1. CoAl3 (P4/mmm), neutral Al vacancy (13-fold site), 32-atom cell: DFT (PBE) N(E) within ~0.4 eV of EF 0.508 states/eV per atom
2. YRu2Si2 (I4/mmm), neutral Y vacancy, 25-atom cell: DFT (PBEsol) N(E) within ~0.4 eV of EF 0.522 states/eV per atom
3. Zr4Nb2CN5 (P3m1), large pair separation: DFT (PBEsol) N(E) within ~0.4 eV of EF 0.320 states/eV per atom
4. Ti2NbRu3 (Cmmm): PW91 (remark: doubtful) N(E) within ~0.4 eV of EF 0.621 states/eV per atom
5. NiAl (Cmmm), Pd_{Ni} center, 25% Pd doping, -2% biaxial strain in the (110) plane: DFT (PBEsol) N(E) within ~0.4 eV of EF 0.394 states/eV per atom
6. V2NbN3 (P-6m2): DFT-LDA N(E) within ~0.4 eV of EF 0.213 states/eV per atom
7. InBAl2Sb4 (Pmm2), neutral Sb_{Al} center, 32-atom supercell: revPBE+D3(BJ) N(E) within ~0.4 eV of EF 0.141 states/eV per atom
8. Zr3TaC4 (R-3m): SCAN N(E) within ~0.4 eV of EF 0.212 states/eV per atom
9. TaWMo2S8 (Pmm2), neutral Ta-on-Mo antisite (site 1 of 2), 24-atom cell: vdW-DF-cx (remark: doubtful) N(E) within ~0.4 eV of EF 0.339 states/eV per atom
10. Pt3CuAl4 (R3): r²SCAN+rVV10 (remark: doubtful) N(E) within ~0.4 eV of EF 0.211 states/eV per atom
11. CdGeP2 (R3m), In substituting for Ge, 1 in 7: DFT (PBEsol) N(E) within ~0.4 eV of EF 0.235 states/eV per atom
12. Ge2PbC3 (P3m1), neutral V_{Ge} center (site 2 of 2), 24-atom supercell: DFT (PBEsol) N(E) within ~0.4 eV of EF 0.273 states/eV per atom
13. Hf2CN (C2/m), neutral V_{Hf} center (site 2 of 3), 24-atom supercell: DFT (PBEsol) N(E) within ~0.4 eV of EF 0.303 states/eV per atom
14. ZrN (P63/mmc), O_{N} center, 1/18 substitution: DFT (PBEsol) N(E) within ~0.4 eV of EF 0.276 states/eV per atom
15. Li4SrPb3N4 (I-42m): revTPSS N(E) within ~0.4 eV of EF 0.268 states/eV per atom
16. HfVN2 (P3m1), (0001) biaxial strain, ε∥ = +2.4%: WC N(E) within ~0.4 eV of EF 0.554 states/eV per atom